Calculations on CaAu2SnSe4 (I222) with HSE06+SOC yield a σ/τ at zero doping and T = 900 K of 8.6e-05 ×10¹⁸ per Ω m s.

Calculations on Ca2Ba2P2Se (#139) with HSE06+SOC yield a relaxation-time-normalized electrical conductivity of the undoped crystal parallel to the a axis at 600 K of 0.00043 ×10¹⁸ per Ω m s, a relaxation-time-normalized electrical conductivity of the undoped crystal parallel to the a axis at 900 K of 0.019 ×10¹⁸ per Ω m s, a relaxation-time-normalized electrical conductivity of the undoped crystal parallel to the c axis at 600 K of 0.00036 ×10¹⁸ per Ω m s and a relaxation-time-normalized electrical conductivity of the undoped crystal parallel to the c axis at 900 K of 0.012 ×10¹⁸ per Ω m s.

Calculations on In7AlP8 (indium aluminum phosphide) (#216) with HSE06+SOC yield a σ/τ at zero doping and T = 900 K of 0.00013 ×10¹⁸ per Ω m s.

With r2SCAN+SOC, we obtain for CaPt3O6 (Cmmm) (remark: The undoped crystal's own electrons and holes change the coefficient by 10 μV/K or more up to 10¹⁸ per cm³ at 300 K, up to 10²⁰ at 600 K and up to 10²⁰ at 900 K, and the second set's often at heavier doping and lower temperature too. Those values hang on the gap, and on giving electrons and holes the same relaxation time. r2SCAN usually makes a gap too narrow. HSE06 gives these bands a gap of 1.02 eV) a relaxation-time-normalized electrical conductivity of the undoped crystal parallel to the c axis at 300 K of 0.14 ×10¹⁸ per Ω m s, a relaxation-time-normalized electrical conductivity of the undoped crystal parallel to the c axis at 600 K of 4.1 ×10¹⁸ per Ω m s and a relaxation-time-normalized electrical conductivity of the undoped crystal parallel to the c axis at 900 K of 15 ×10¹⁸ per Ω m s.

With r2SCAN+SOC, we obtain for Ag2BaSiTe3S (#8) (remark: The undoped crystal's own electrons and holes change the coefficient by 10 μV/K or more up to 10¹⁸ per cm³ at 900 K, and the second set's often at heavier doping and lower temperature too. Those values hang on the gap, and on giving electrons and holes the same relaxation time. r2SCAN usually makes a gap too narrow. HSE06 gives these bands a gap of 1.28 eV) an electrical conductivity per relaxation time σ/τ of the undoped material in its most conductive direction at 600 K of 0.00081 ×10¹⁸ per Ω m s, an electrical conductivity per relaxation time σ/τ of the undoped material in its most conductive direction at 900 K of 0.025 ×10¹⁸ per Ω m s, an undoped σ/τ along the second-best conducting axis at 600 K of 0.00075 ×10¹⁸ per Ω m s, an undoped σ/τ along the second-best conducting axis at 900 K of 0.024 ×10¹⁸ per Ω m s, a smallest eigenvalue of the σ/τ tensor at zero doping and 600 K of 0.00058 ×10¹⁸ per Ω m s and a smallest eigenvalue of the σ/τ tensor at zero doping and 900 K of 0.016 ×10¹⁸ per Ω m s.

Calculations on 3R-ZrCl2 (#160) with r2SCAN+SOC (remark: The undoped crystal's own electrons and holes change the coefficient by 10 μV/K or more up to 10¹⁸ per cm³ at 900 K, and the second set's often at heavier doping and lower temperature too. Those values hang on the gap, and on giving electrons and holes the same relaxation time. r2SCAN usually makes a gap too narrow. HSE06 gives these bands a gap of 1.36 eV) yield a σ/τ at zero doping and T = 600 K of 0.0012 ×10¹⁸ per Ω m s and a σ/τ at zero doping and T = 900 K of 0.050 ×10¹⁸ per Ω m s.

With r2SCAN+SOC, we obtain for Sr2BiInO6 (strontium bismuth indium oxide) (#14) a σ/τ at zero doping and T = 900 K of 0.00099 ×10¹⁸ per Ω m s.

With r2SCAN+SOC, we obtain for La4N2S3 (Pnnm) a σ/τ at zero doping and T = 900 K of 0.0012 ×10¹⁸ per Ω m s.

Calculations on AlAgGeTe4 (#82) with HSE06+SOC yield a σ/τ at zero doping and T = 600 K of 0.00046 ×10¹⁸ per Ω m s and a σ/τ at zero doping and T = 900 K of 0.016 ×10¹⁸ per Ω m s.

Calculations on Ga3AsTeSe2 (#8) with r2SCAN+SOC (remark: The undoped crystal's own electrons and holes change the coefficient by 10 μV/K or more up to 10¹⁸ per cm³ at 600 K and up to 10¹⁹ at 900 K, and the second set's often at heavier doping and lower temperature too. Those values, of which some even have their sign reversed, hang on the gap, and on giving electrons and holes the same relaxation time. r2SCAN usually makes a gap too narrow. HSE06 gives these bands a gap of 0.85 eV) yield a σ/τ at zero doping and T = 300 K of 0.00035 ×10¹⁸ per Ω m s, a σ/τ at zero doping and T = 600 K of 0.058 ×10¹⁸ per Ω m s and a σ/τ at zero doping and T = 900 K of 0.40 ×10¹⁸ per Ω m s.

Calculations on Ba7Bi4O (barium bismuth oxide) (#12) with HSE06+SOC yield a σ/τ at zero doping and T = 600 K of 0.00018 ×10¹⁸ per Ω m s and a σ/τ at zero doping and T = 900 K of 0.0098 ×10¹⁸ per Ω m s.

Calculations on ZnIr2S4 (zinc iridium sulfide) (#227) with r2SCAN+SOC (remark: The undoped crystal's own electrons and holes change the coefficient by 10 μV/K or more up to 10¹⁸ per cm³ at 900 K, and the second set's often at heavier doping and lower temperature too. Those values hang on the gap, and on giving electrons and holes the same relaxation time. r2SCAN usually makes a gap too narrow. HSE06 gives these bands a gap of 2.13 eV) yield a σ/τ at zero doping and T = 900 K of 0.013 ×10¹⁸ per Ω m s.

Calculations on HfPtGe (hafnium platinum germanide) (#62) with HSE06+SOC yield a σ/τ at zero doping and T = 300 K of 16 ×10¹⁸ per Ω m s, a σ/τ at zero doping and T = 600 K of 19 ×10¹⁸ per Ω m s and a σ/τ at zero doping and T = 900 K of 25 ×10¹⁸ per Ω m s.

With HSE06+SOC, we obtain for the Rb-Au-Tl compound Rb2Au3Tl (#51) a relaxation-time-normalized electrical conductivity of the undoped crystal parallel to the a axis at 300 K of 66 ×10¹⁸ per Ω m s, a relaxation-time-normalized electrical conductivity of the undoped crystal parallel to the a axis at 600 K of 67 ×10¹⁸ per Ω m s, a relaxation-time-normalized electrical conductivity of the undoped crystal parallel to the a axis at 900 K of 70 ×10¹⁸ per Ω m s, an undoped conductivity σ along lattice vector b divided by scattering time τ at 300 K of 52 ×10¹⁸ per Ω m s, an undoped conductivity σ along lattice vector b divided by scattering time τ at 600 K of 54 ×10¹⁸ per Ω m s and an undoped conductivity σ along lattice vector b divided by scattering time τ at 900 K of 57 ×10¹⁸ per Ω m s.

With r2SCAN+SOC, we obtain for TlCuHfSe3 (Cmcm) (remark: The undoped crystal's own electrons and holes change the coefficient by 10 μV/K or more up to 10¹⁸ per cm³ at 600 K and up to 10¹⁹ at 900 K, and the second set's often at heavier doping and lower temperature too. Those values hang on the gap, and on giving electrons and holes the same relaxation time. r2SCAN usually makes a gap too narrow. HSE06 gives these bands a gap of 1.19 eV) a relaxation-time-normalized electrical conductivity of the undoped crystal parallel to the a axis at 600 K of 0.035 ×10¹⁸ per Ω m s, a relaxation-time-normalized electrical conductivity of the undoped crystal parallel to the a axis at 900 K of 0.55 ×10¹⁸ per Ω m s, an undoped conductivity σ along lattice vector b divided by scattering time τ at 600 K of 0.00079 ×10¹⁸ per Ω m s, an undoped conductivity σ along lattice vector b divided by scattering time τ at 900 K of 0.015 ×10¹⁸ per Ω m s, a relaxation-time-normalized electrical conductivity of the undoped crystal parallel to the c axis at 600 K of 0.0074 ×10¹⁸ per Ω m s and a relaxation-time-normalized electrical conductivity of the undoped crystal parallel to the c axis at 900 K of 0.12 ×10¹⁸ per Ω m s.

Calculations on chalcopyrite CdGeAs2 with HSE06+SOC yield a relaxation-time-normalized electrical conductivity of the undoped crystal parallel to the a axis at 300 K of 2e-05 ×10¹⁸ per Ω m s, a relaxation-time-normalized electrical conductivity of the undoped crystal parallel to the a axis at 600 K of 0.011 ×10¹⁸ per Ω m s, a relaxation-time-normalized electrical conductivity of the undoped crystal parallel to the a axis at 900 K of 0.12 ×10¹⁸ per Ω m s, a relaxation-time-normalized electrical conductivity of the undoped crystal parallel to the c axis at 300 K of 3e-05 ×10¹⁸ per Ω m s, a relaxation-time-normalized electrical conductivity of the undoped crystal parallel to the c axis at 600 K of 0.014 ×10¹⁸ per Ω m s and a relaxation-time-normalized electrical conductivity of the undoped crystal parallel to the c axis at 900 K of 0.15 ×10¹⁸ per Ω m s.